Calculated properties

At the HISS level, CuZn2 in P4/nmm (ε_biax = -3.6% in the (001) plane) shows a calculated band gap of 0.00 eV. At the TM level, CdZnTe2 in P3m1 (remark: doubtful: the cell isn't fully relaxed) shows a volume of 30.9 Å³ per atom. At the DFT (LDA) level, Ce2O2S in P-3m1 (constrained to the Sm2O2S lattice) shows a magnetic moment of 0.27 μB per atom. At the DFT (LDA) level, Al4GaP2As3 in I-4m2 shows a transverse speed of sound in a polycrystal of 3.574 km/s and an elastic Debye temperature of 426.4 K.